First-principles data

crystal  space group  system  method  remark  result
Ge(001)–HfO2 interface  -  Ge atom (bonded to 1 O at 1.76 Å and 3 Ge at 2.46 to 2.48 Å; 0.6 Å into the Ge from the interface) in a stack  r2SCAN ΔSCF on HSE06 geometries  atoms' shifts narrowly missed their lab check; one small model of the interface  E_B − ⟨E_B⟩ for Ge 2p (average taken inside the Ge layer) 0.16 eV
aqueous conversion of [RuO(HO2)(O2)(OH)(H2O)] (trigonal bipyramidal, triplet, ligand bound by 2 O, protonated at O) to [RuO(HO2)2(OH)2] (trigonal bipyramidal, singlet, ligand bound by 2 O, protonated at O ×2)  -  balanced by liquid water; ligand, in any protonation state: peroxide  ωB97M-V/SMD//B3LYP-D4 with no outer waters  not checked against measurements; a ligand is largely a radical, so the oxidation state is only formal  standard Gibbs energy difference (products − reactants) at 25 °C 30.4 kJ/mol
GeS2 (amorphous)  -  reaction Ge-S + H2O → Ge-OH + H-S of one molecule with one Ge-S bond, at one 2.22 Å bond picked as typical, with the attacked Ge bonded to 4 S, and the leaving S to 2 Ge at an angle of 100° to the bond  r2SCAN on r2SCAN+rVV10 geometries  not checked against measurements; a learned potential made the glass  encounter complex energy relative to the infinitely separated molecule and glass -0.12 eV
amorphous multicomponent oxide with In, Ga and Zn cations in a mole ratio of 10:1:1  -  O atom (bonded to 4 In at 2.11 to 2.30 Å), defect-free, quenched sample 4  LAK on r2SCAN geometries  such values missed their lab check; a learned potential made the glass  ¹⁷O C_Q -2.06 MHz
LaPt2Ge2  P21/c  r2SCAN structure, axes b < c < a  GGA-PBEsol  -  ρλ product (constant mean free path, from the direction-averaged conductivity) 20.7 ×10⁻¹⁶ Ω m²
α-Co  -  Ga_Co defect  RPBE  this method missed its lab check  ΔE_f at a hydrostatic volume change ΔV/V_0 = -1.5% 44 meV; ΔE_f at a hydrostatic volume change ΔV/V_0 = +1.5% -44 meV; formation energy relative to the unstrained crystal at -2% biaxial strain in the (001) plane 68 meV; formation energy relative to the unstrained crystal at +2% biaxial strain in the (001) plane -95 meV; change in defect formation energy at -1% strain under uniaxial stress along [100] 9 meV; change in defect formation energy at +1% strain under uniaxial stress along [100] -13 meV
Cu  Fm-3m  jump of one solute Mo atom into a neighboring Cu vacancy, 2.53 Å jump with fractional vector 0, 0.5, 0.5  r2SCAN + a wind-force scattering model  this method missed its lab check; not relaxed in its magnetic state  electromigration wind-force coefficient K, Z*_wind × ρ, with j parallel to the jump vector (negative = force in the direction of electron flow) -629 micro-ohm cm
one H substituting for O in amorphous In-Ga-Zn oxide (In:Ga:Zn = 4:1:1)  -  Fermi level at the conduction band minimum, against ½O2 and ½H2  HISS  a learned potential made the glass; not checked against measurements  σ(E_f) over sites, q = +1 0.36 eV